First-principles data

Within r²SCAN+SOC, positive charge carriers (holes) in CdCu2SiTeS3 in Cm, No. 8 (remark: The undoped crystal's own electrons and holes change the coefficient by 10 μV/K or more up to 10¹⁸ per cm³ at 900 K, and the second set's often at heavier doping and lower temperature too. Those values hang on the gap, and on giving electrons and holes the same relaxation time. r2SCAN usually makes a gap too narrow. HSE06 gives these bands a gap of 1.70 eV) is found to have a maximum PF/τ at 300 K of 17 ×10¹⁰ W/(m K² s), a maximum PF/τ at 600 K of 40 ×10¹⁰ W/(m K² s) and a maximum PF/τ at 900 K of 58 ×10¹⁰ W/(m K² s).
Electrons in SrAu2SnSe4 in I222 was studied in HSE06+SOC, where its maximum PF/τ at 300 K with a Seebeck coefficient of at least 100 μV/K in magnitude equals 3.6 ×10¹⁰ W/(m K² s).
Positive charge carriers (holes) in WAl2Sr3O9 in P-3m1, No. 164 was studied in HSE06+SOC, where its maximum PF/τ at 300 K equals 21 ×10¹⁰ W/(m K² s), its maximum PF/τ at 600 K equals 52 ×10¹⁰ W/(m K² s) and its maximum PF/τ at 900 K equals 71 ×10¹⁰ W/(m K² s).
Electrons in SrLa2Se4 in I-42d was studied in HSE06+SOC, where its maximum PF/τ at 300 K with a Seebeck coefficient of at least 100 μV/K in magnitude equals 4.6 ×10¹⁰ W/(m K² s).
Electrons in MgZnPtO4 in Imma was studied in HSE06+SOC, where its maximum PF/τ at 300 K equals 12 ×10¹⁰ W/(m K² s), its maximum PF/τ at 600 K equals 37 ×10¹⁰ W/(m K² s) and its maximum PF/τ at 900 K equals 62 ×10¹⁰ W/(m K² s).
Mobile electrons in In2AgAsTe2 in I-4m2, No. 119 was studied in HSE06+SOC, where its maximum PF/τ at 900 K with a Seebeck coefficient of at least 100 μV/K in magnitude equals 4.7 ×10¹⁰ W/(m K² s).
Within HSE06+SOC, positive charge carriers (holes) in SnAlAgS4 in Imma, No. 74 is found to have a maximum PF/τ at 300 K of 40 ×10¹⁰ W/(m K² s), a maximum PF/τ at 600 K of 64 ×10¹⁰ W/(m K² s) and a maximum PF/τ at 900 K of 82 ×10¹⁰ W/(m K² s).
Within r²SCAN+SOC, positive charge carriers (holes) in HfBaN2 in P4/nmm, No. 129 is found to have a maximum PF/τ at 300 K of 22 ×10¹⁰ W/(m K² s), a maximum PF/τ at 600 K of 61 ×10¹⁰ W/(m K² s) and a maximum PF/τ at 900 K of 95 ×10¹⁰ W/(m K² s).